{"formula": "thallium monoselenide (TlSe)", "sg": "I4/mcm", "measured": "band gap 0.74 eV (298 K)", "xc": "HSE06+D3", "computed VBM–CBM gap [eV]": 0.32}
{"formula": "W2CrNiB3", "sg": "Cmcm", "xc": "r²SCAN+rVV10", "computed VBM–CBM gap [eV]": 0.00}
{"formula": "metaboric acid (HBO2)", "sg": "R3", "xc": "DFT (PBEsol)", "computed VBM–CBM gap [eV]": 6.65}
{"formula": "NaGa2Al2", "sg": "P4/nmm", "xc": "DFT (r2SCAN)", "computed VBM–CBM gap [eV]": 0.00}
{"formula": "MgCuAs", "sg": "P4/nmm", "xc": "hybrid DFT (HSE06)", "computed VBM–CBM gap [eV]": 0.23}
{"formula": "NaCaSb", "sg": "P4/nmm", "xc": "r²SCAN+rVV10", "computed VBM–CBM gap [eV]": 1.31}
{"formula": "Sn5P3F2", "sg": "R-3m", "xc": "DFT (r2SCAN)", "computed VBM–CBM gap [eV]": 0.00}
{"formula": "wolframite indium tantalate", "sg": "P2/c", "xc": "DD-r²SCANH with spin-orbit coupling", "computed VBM–CBM gap [eV]": 6.24}